Cs4Au7Sn2 (R-3m) by PBEsol → density of states within about 0.4 eV of the Fermi level 0.258 states/eV per atom
Ga2NAs (R3m, No. 160), substitutional C on the N site, 1 in 7 by PBEsol → density of states within about 0.4 eV of the Fermi level 0.131 states/eV per atom
Pt6GaBi (P4/mmm, No. 123), substitutional Zn on the Ga site, 1 in 4 by PBE → density of states within about 0.4 eV of the Fermi level 0.522 states/eV per atom
ordered Sn0.5Ge0.5 (P3m1, No. 156), substitutional Bi on the Ge site (next to 4 Ge), 1 in 12 by MS2 → density of states within about 0.4 eV of the Fermi level 0.179 states/eV per atom
ScZr (P3m1, No. 156), substitutional W on the Sc site (site 2 of 5), 20% W by LDA → density of states within about 0.4 eV of the Fermi level 1.391 states/eV per atom
YAu4Ag (F-43m, No. 216), substitutional Pd on the Au site, 1 in 16 by LDA → density of states within about 0.4 eV of the Fermi level 0.450 states/eV per atom
Zr10AlGaSn6 (P-31m, No. 162) by PBEsol → density of states within about 0.4 eV of the Fermi level 0.601 states/eV per atom, energy of mixing from Zr5AlSn3 and Zr5GaSn3 in the P63/mcm structure 0.926 meV/atom
TiNbRu2 (Fm-3m, No. 225), neutral Nb-site vacancy, 32-atom cell by PBEsol → density of states within about 0.4 eV of the Fermi level 0.523 states/eV per atom
ZrTaN2 (P-6m2) by r2SCAN+rVV10 → density of states within about 0.4 eV of the Fermi level 0.358 states/eV per atom
Cs4Os8O23N (C2, No. 5) by rVV10 → density of states within about 0.4 eV of the Fermi level 0.543 states/eV per atom
SrRuO3 (Cmcm) by PBEsol → density of states within about 0.4 eV of the Fermi level 0.647 states/eV per atom
FePd (R-3m), neutral Fe-on-Pd antisite, 32-atom cell by PBEsol → density of states within about 0.4 eV of the Fermi level 0.942 states/eV per atom, spin polarisation near the Fermi level -61.18 %, net spin moment of the cell 52.36 μB, largest spin moment on one atom 2.864 μB
NbSnS4 (P-3m1, No. 164) by r2SCAN+D3(BJ) → density of states within about 0.4 eV of the Fermi level 0.314 states/eV per atom
Hf4Ti3N7 (R-3m, No. 166), substitutional O on the N site (site 1 of 4), 3.57% O by r2SCAN+D3(BJ)-ATM → density of states within about 0.4 eV of the Fermi level 0.338 states/eV per atom
Ti2Mo2CN (I-4m2, No. 119), substitutional O on the N site, 1 in 5 by PBEsol → density of states within about 0.4 eV of the Fermi level 0.727 states/eV per atom
TiAl (P-3m1, No. 164), substitutional vanadium on the Ti site, 1 in 18 by PBE → density of states within about 0.4 eV of the Fermi level 0.835 states/eV per atom
TiNbAlC (P-6m2, No. 187), neutral C antisite on the Al site (next to 6 Al and 6 Ti), under +0.5% of biaxial strain in the (0001) plane, 32-atom cell by PBEsol → density of states within about 0.4 eV of the Fermi level 0.372 states/eV per atom
TaWSe4 (P-3m1, No. 164), substitutional Cl on the Se site (site 4 of 4), 1 in 24 by LDA → density of states within about 0.4 eV of the Fermi level 0.340 states/eV per atom
Ni3Zn2Al (P4/mmm, No. 123), neutral Zn antisite on the Al site, 24-atom cell by PBE → density of states within about 0.4 eV of the Fermi level 0.458 states/eV per atom
NbWS3Te (P3m1, No. 156), substitutional As on the S site (site 2 of 3), 1 in 12 by PBE+D3(BJ) (remark: doubtful) → density of states within about 0.4 eV of the Fermi level 0.498 states/eV per atom
PtCu (P3m1, No. 156), substitutional Co on the Cu site (site 2 of 3), 16.7% Co by PBEsol → density of states within about 0.4 eV of the Fermi level 0.720 states/eV per atom, spin polarisation near the Fermi level -22.02 %, net spin moment of the cell 2.142 μB, largest spin moment on one atom 1.785 μB
Pt2ZnCoO4 (P2/m, No. 10), substitutional N on the O site (next to 1 Co, 1 Pt and 2 Zn), 1 in 16 by r2SCAN (remark: doubtful) → density of states within about 0.4 eV of the Fermi level 0.447 states/eV per atom
C14 TiMn2, substitutional Hf on the Ti site, 25% Hf by r2SCAN → density of states within about 0.4 eV of the Fermi level 1.185 states/eV per atom
Si4CGe3 (Amm2, No. 38), substitutional Sb on the Ge site (site 2 of 2), 1 in 12 by PBEsol → density of states within about 0.4 eV of the Fermi level 0.155 states/eV per atom
ordered Mg0.625Hg0.375 (P63/mcm, No. 193), neutral Hg antisite on the Mg site (8-fold site), 32-atom cell by rev-vdW-DF2 → density of states within about 0.4 eV of the Fermi level 0.305 states/eV per atom
RuPdSi4 (R-3m, No. 166), neutral H at an interstitial site, 24-atom cell by LAK → density of states within about 0.4 eV of the Fermi level 0.246 states/eV per atom
TiTaW (Imma), neutral W-on-Ta antisite, 36-atom cell by PBEsol → density of states within about 0.4 eV of the Fermi level 0.734 states/eV per atom
Nb2Ru3Co3 (P-4m2, No. 115), substitutional Au on the Ru site (next to 4 Co, 4 Nb and 4 Ru), 16.7% Au by PBE → density of states within about 0.4 eV of the Fermi level 1.006 states/eV per atom
Ta2NbN3 (P3) by optB88-vdW → density of states within about 0.4 eV of the Fermi level 0.112 states/eV per atom
Si2CGe (P-4m2, No. 115), substitutional Sb on the Ge site, 1 in 8 by AM05 → density of states within about 0.4 eV of the Fermi level 0.165 states/eV per atom
TaNbN (P31m, No. 157), substitutional F on the N site (site 2 of 2), 1 in 9 by PBEsol → density of states within about 0.4 eV of the Fermi level 0.474 states/eV per atom
beta-brass (CuZn) (Pm-3m) by PBE → density of states within about 0.4 eV of the Fermi level 0.254 states/eV per atom